(10-10)-oriented Ag3O surface (space group #162) by r2SCAN meta-GGA -> E_surf 0.9 J/m2
Ti4F15 (space group #4) by r2SCAN+U+rVV10 (remark: the magnetic order is undecided) -> max. atomic moment 0.69 μ_B, magnetisation μ_0M 0.04 T, FM stabilisation energy against the most favourable competing order 0.0 meV per magnetic atom